Simulation summary

adsorbed iridium cluster of 4 atoms on clean α-Al₂O₃(0001), no chemical reaction with the support by DFT-PBEsol (remark: the same calculation in r2SCAN+rVV10 missed its lab check; the flat form isn't level) → energy of the heaped or upright form less the flat-lying form 0.30 eV
Pt_6 on TiN(111):NH, with NH in all sites of the next N layer, no chemical reaction with the support by RPBE (remark: the same calculation in r2SCAN+rVV10 missed its lab check; a lower flat form between the capping groups may have been missed; a larger cell may hold a lower, longer shape; an idealized termination) → energy of the heaped or upright form less the flat-lying form 0.83 eV
cluster of 6 Pd atoms on the clean β-Mo₂N(001) surface, no chemical reaction with the support by DFT-PBEsol (remark: the same calculation in r2SCAN+rVV10 missed its lab check) → energy of the heaped or upright form less the flat-lying form 1.00 eV
In_6 on the (101) face of α-cristobalite SiO₂, single silanol number 4.9 OH/nm², no chemical reaction with the support by DFT-PBEsol (remark: the same calculation in r2SCAN+rVV10 missed its lab check; the flat form isn't level) → energy of the heaped or upright form less the flat-lying form -0.20 eV